DFT results

Within HSE06 on r2SCAN+rVV10 geometries, R-type (parallel) bilayer GaSe with the stacking sequence AbbA BccB (εxx = εyy = +4%, atomic planes listed from the bottom, A/B/C for anions and a/b/c for cations) (remark: not checked against measurements) is found to have a mean electrostatic potential at the upper layer's atoms minus the lower's of -7.8 mV.